Computed values

Task: estimate the DFT-r2SCAN result for Ge (Fd-3m) with Te on 1.85% of the Ge sites (8.1×10²⁰ cm⁻³) (periodic array of neutral dopants, at the undoped r2SCAN lattice, site symmetry -43m) (remark: not checked against measurements).
Answer: interatomic distance from Te averaged over its first nearest neighbors (1NN) 2.709 Å, Te off-center displacement 0.00 Å and mean undoped-host bond length at the substitution site 2.458 Å

Q: What does r2SCAN+rVV10//rev-vdW-DF2 give for the reaction Ru(cymene)(chd)* + O* → Ru(cyclo[C(CH(CH2)(CH3))CHCHC(CH3)CHCH])(chd)* + OH* on Ru(10-15) precovered with 5.9 O per nm² (1.69 nm² cell, chd: 1,3-cyclohexadiene, cymene: p-cymene) (remark: the same calculation in rev-vdW-DF2 missed its lab check on clean surfaces' barriers; the layer rearranges into a higher form than its reference, and a lower one may exist; the search may have missed a lower arrangement of the layer; the clean surface's cell may differ in width)?
A: The ΔE$_{TS}$ relative to the clean surface (gas-phase reference for both) is 3.11 eV.